- LaCeZn₂As₂O₂ (space group P4mm): DFT-r2SCAN net spin moment 0.12 μ_B/atom
- KCa₂PuO₆ (space group R3): r2SCAN+U net spin moment 0.10 μ_B/atom
- FeRu₄ZnGa₂ (space group P4/mmm): DFT-r2SCAN net spin moment 0.00 μ_B/atom
- ScMg₄ (space group I4/mmm): DFT-r2SCAN net spin moment 0.00 μ_B/atom